Calculated properties

Zn2PBr in R3m, sheet, 3 layers by PBE+D3(BJ) => mean distance to the nearest neighbour 2.363 Å, height between the outermost atoms 17.25 Å, mean spacing of the layers 6.806 Å
MnS₂(001) surface in Pa-3, 5.4 Å thin film by PBEsol => mean distance to the nearest neighbour 2.210 Å, distance between the film's outermost nuclei 4.244 Å, shortest distance between two atoms 2.207 Å
thortveitite-type In₂Ge₂O₇(110) surface, 10.6 Å thin film by PBE => mean distance to the nearest neighbour 1.847 Å, distance between the film's outermost nuclei 9.928 Å, shortest distance between two atoms 1.759 Å
TiCoCu₂(110) surface in Pmmm, 6.5 Å thin film by PBE => mean distance to the nearest neighbour 2.415 Å, distance between the film's outermost nuclei 4.564 Å, shortest distance between two atoms 2.379 Å
Zr2NiZnAl2 in C2/m, (010) surface, 5.7 Å film by PBEsol => mean distance to the nearest neighbour 2.557 Å, distance between the film's outermost nuclei 4.206 Å, shortest distance between two atoms 2.316 Å
MgZnSe₂(11-20) surface in R3m, 6.2 Å thin film by PBE => mean distance to the nearest neighbour 2.462 Å, distance between the film's outermost nuclei 4.509 Å, shortest distance between two atoms 2.401 Å
AuAlSn₂(11-20) surface in P-3m1, 4.5 Å thin film by PBEsol => mean distance to the nearest neighbour 2.660 Å, distance between the film's outermost nuclei 2.406 Å, shortest distance between two atoms 2.594 Å
orthorhombic PdSn(100) surface, 12.3 Å thin film by r2SCAN => mean distance to the nearest neighbour 2.676 Å, distance between the film's outermost nuclei 11.47 Å, shortest distance between two atoms 2.628 Å
WP in I41md, (110) surface, 6.8 Å film by PBEsol => mean distance to the nearest neighbour 2.354 Å, distance between the film's outermost nuclei 5.785 Å, shortest distance between two atoms 2.279 Å
HfTiSi₂(010) surface in Pmc2₁, 5.1 Å thin film by PBE => mean distance to the nearest neighbour 2.517 Å, distance between the film's outermost nuclei 4.284 Å, shortest distance between two atoms 2.393 Å
Bi₂Sb₄Se₃Te₆ in C2/m, nanosheet, 2-layer-thick film by PBE+D3(BJ) => mean distance to the nearest neighbour 2.989 Å, height between the outermost atoms 17.11 Å, mean spacing of the layers 9.907 Å
ZrTiO₄(100) surface in C2/m, 15.6 Å thin film by PBE => mean distance to the nearest neighbour 1.950 Å, distance between the film's outermost nuclei 13.89 Å, shortest distance between two atoms 1.807 Å
PdSe(11-20) surface in P6₃/mmc, 3.8 Å thin film by PBEsol => mean distance to the nearest neighbour 2.473 Å, distance between the film's outermost nuclei 2.356 Å, shortest distance between two atoms 2.473 Å
LiBiO₃(11-20) surface in R-3c, 5.4 Å thin film by PBEsol => mean distance to the nearest neighbour 1.997 Å, distance between the film's outermost nuclei 4.603 Å, shortest distance between two atoms 1.924 Å
Cs₂SnI₆(111) surface in Fm-3m, 7.0 Å thin film by PBE => mean distance to the nearest neighbour 3.155 Å, distance between the film's outermost nuclei 3.377 Å, shortest distance between two atoms 2.916 Å
TaSe₂ in P6₃/mmc, nanosheet, thickness 1 layer by PBE+D3(BJ) => mean distance to the nearest neighbour 2.601 Å, height between the outermost atoms 3.365 Å, lattice constant a 3.435 Å